{"formula": "SnGe2Si3N8", "sg": "Pm, No. 6", "xc": "HSE06@PBE", "theoretical minimum direct energy gap [eV]": 3.733}